Calculations on La2ZnPtO6 [R-3] with PET-OMat-S (machine-learned potential) yield an atomic volume of 12.9 Å³/atom.
Calculations on Pb5SnTe6 [No. 12] (+1.5% equibiaxial strain in (100)) with DFT-PBEsol yield an atomic volume of 33.5 Å³/atom.